Computed values

Compound, Case, Functional, Remark, Thermochemical onset at 0 K [eV]
gas-phase dissociative electron attachment e⁻ + Ta(NtBu)Br3 → Ta(NtBu)Br2⁻ + Br, -, PBE0-D3(BJ)//ωB97X-D3(BJ), not checked against measurements; a ground state's spin is unsure, 2.85
gas-phase dissociative electron attachment e⁻ + ZnMe(SH) → Zn(SH) + CH3⁻, -, CCSD(T)//ωB97X-D3(BJ), not checked against measurements, 3.17
the gas-phase dissociative ionization e⁻ + GaH2Et → GaH2 + C2H5⁺ + 2 e⁻, -, PBE0-D3(BJ)//ωB97X-D3(BJ), not checked against measurements, 11.05
gas-phase dissociative electron attachment e⁻ + Ge(NMe2)4 → Ge(NMe2)3 + NMe2⁻, -, PBE0-D3(BJ)//ωB97X-D3(BJ), not checked against measurements, 2.50
gas-phase DEA reaction GeFBr2 + e⁻ → GeFBr + Br⁻, -, CCSD(T)//ωB97X-D3(BJ), not checked against measurements, -2.00
gas-phase ion-pair formation e⁻ + PtMe2 → PtMe⁻ + CH3⁺ + e⁻, -, PBE0-D3(BJ)//ωB97X-D3(BJ), not checked against measurements, 11.27
the gas-phase ion-pair formation e⁻ + IrH(CO)2 → Ir(CO)2⁺ + H⁻ + e⁻, -, ωB97M-V//ωB97X-D3(BJ), not checked against measurements; a ground state's spin is unsure, 10.38
the gas-phase ion-pair formation e⁻ + TeH(NEtMe) → Te(NEtMe)⁺ + H⁻ + e⁻, -, PBE0-D3(BJ)//ωB97X-D3(BJ), not checked against measurements; a ground state's spin is unsure, 9.19
gas-phase dissociative ionization e⁻ + Hf(EtCp)(NMe2) → Hf(EtCp) + NMe2⁺ + 2 e⁻, -, PBE0-D3(BJ)//ωB97X-D3(BJ), "not checked against measurements; a ground state's spin is unsure; the ion is taken intact, though it has a lower isomer", 12.46
gas-phase dissociative ionization e⁻ + AlHMe → AlMe + H⁺ + 2 e⁻, -, B2GP-PLYP-D3(BJ)//ωB97X-D3(BJ), not checked against measurements, 15.52
As⁺ production in the gas phase through e⁻ + AsBr → As⁺ + Br + 2e⁻, -, ωB97M-V//ωB97X-D3(BJ), not checked against measurements; an atom's spin-orbit lowering may be too small, 12.18
gas-phase dissociative electron attachment e⁻ + ZnEt(tBu) → Zn(tBu)⁻ + C2H5, -, B2GP-PLYP-D3(BJ)//ωB97X-D3(BJ), not checked against measurements, 1.78
the gas-phase dissociative ionization e⁻ + Rh(O2CH)2 → Rh(O2CH) + O2CH⁺ (rearranged) + 2 e⁻, -, r2SCAN-D4//ωB97X-D3(BJ), not checked against measurements, 11.76
gas-phase dissociative ionization e⁻ + Ru(PhEt)(C4H6) → Ru(C4H6) + PhEt⁺ + 2 e⁻, "PhEt: ethylbenzene, ligand: butadiene", ωB97M-V//ωB97X-D3(BJ), not checked against measurements, 11.64
reaction GaF3(C2H4)(g) + e⁻ → GaF3⁻(g) + C2H4⁺(g) + e⁻, -, CCSD(T)//ωB97X-D3(BJ), not checked against measurements, 9.38
the gas-phase ion-pair formation e⁻ + CoHCl → CoCl⁺ + H⁻ + e⁻, -, CCSD(T)//ωB97X-D3(BJ), not checked against measurements, 10.68
gas-phase dissociative ionization e⁻ + HfCl3(SMe) → HfCl2(SMe)⁺ (rearranged) + Cl + 2 e⁻, -, PBE0-D3(BJ)//ωB97X-D3(BJ), not checked against measurements, 12.41
gas-phase electron-impact dissociative ionization e + AsH2Cl → AsH2⁺ + Cl + 2e, -, CCSD(T)//ωB97X-D3(BJ), not checked against measurements, 12.42
the gas-phase dissociative ionization e⁻ + BiBr3 → BiBr2 + Br⁺ + 2 e⁻, -, r2SCAN-D4//ωB97X-D3(BJ), not checked against measurements, 14.44
gas-phase electron-impact dissociative ionization e + GaH3 → GaH2⁺ + H + 2e, -, PBE0-D3(BJ)//ωB97X-D3(BJ), not checked against measurements, 10.32
H⁻ + As channel in DEA to gaseous AsH, -, r2SCAN-D4//ωB97X-D3(BJ), not checked against measurements, 2.15
the gas-phase dissociative ionization e⁻ + Al(vinyl)Cl2 → Al(vinyl)Cl + Cl⁺ + 2 e⁻, -, r2SCAN-D4//ωB97X-D3(BJ), not checked against measurements, 18.07
gas-phase DEA reaction HfClBr + e⁻ → HfCl + Br⁻, -, r2SCAN-D4//ωB97X-D3(BJ), not checked against measurements, 1.41
gas-phase ion-pair formation e⁻ + ZnEt(OiPr) → Zn(OiPr)⁻ + C2H5⁺ + e⁻, -, r2SCAN-D4//ωB97X-D3(BJ), not checked against measurements, 9.38